Calculated properties

compound	case	functional	remark	CTL (-1/-2) referenced to the VBM of single-layer MoS₂ [eV]
Hf on Mo's site near the interface of amorphous HfO2 on monolayer MoS2	3.0 Å into the monolayer MoS2 from interface 2, at a site bonded to 6 S	HISS	one site in one model	1.21